K4SnPbSe2Te2 (Pm) was studied in DFT-r2SCAN, where its direction-averaged hole mass m_h (harmonic mean) equals 0.589 mₑ, its highest zone-center phonon frequency of the computed cell equals 218.4 cm⁻¹ and its E_mix (ref. K2PbSeTe and K2SnSeTe, both P21/m) equals -0.438 meV/atom. Within HSE06+SOC, Cs2PuBr6 (P-3m1) is found to have a maximum local spin moment of 3.722 Bohr magnetons and a magnitude of the largest atomic orbital magnetic moment of 4.127 Bohr magnetons. Within DFT-r2SCAN, Li2GeSSe2 (Cmc21) is found to have a conduction-band effective mass of 0.68 mₑ. Within r2SCAN+D3(BJ), PtNO2F6 (Cmmm) (at 1.5 GPa) (remark: without LO-TO splitting) is found to have a highest-frequency Γ mode without LO–TO splitting of 2450 cm⁻¹. Within DFT-PBEsol, Sc2ZrGa (P4/mmm) is found to have a density of states within about 0.2 eV of the Fermi energy of 0.956 states/eV per atom, a mean Fermi velocity ⟨v_F⟩ of 2.815 10⁵ m/s, a G_H of 46.44 GPa, a VRH Young's modulus of 116.7 GPa, an elastic stiffness constant C11 of 128.4 GPa and an elastic stiffness constant C12 of 45.67 GPa. Si5GeSn4 (R3m) (P = 1 GPa) was studied in rev-vdW-DF2, where its volume equals 26.4 Å3/atom. Within PET-OMAD-S (machine-learned potential), magnesium metastannate (MgSnO3) (R32) is found to have a G_H of 77.49 GPa, a VRH Young's modulus of 199.1 GPa, an elastic stiffness constant C11 of 267.1 GPa, an elastic stiffness constant C12 of 113.2 GPa, an elastic stiffness constant C13 of 95.64 GPa and an elastic stiffness constant C33 of 247.1 GPa. K3H2F (P-3m1) was studied in DFT-PBEsol, where its formation enthalpy equals -1.05 eV/atom. Within DFT (LDA), AgCuAl (Fmmm) is found to have a density of states within about 0.2 eV of the Fermi energy of 0.318 states/eV per atom. Within DFT-HSE06, InGaAs2O8 (P-1) is found to have a formation enthalpy of -1.41 eV/atom. Sc3AlGeO8 (Cm) was studied in DFT-r2SCAN, where its direction-averaged hole mass m_h (harmonic mean) equals 2.057 mₑ. Within PBEsol+SOC, FrCsAgAlCl6 (F-43m) is found to have a lowest zone-centre optic mode frequency (negative when imaginary) of 48.35 cm⁻¹.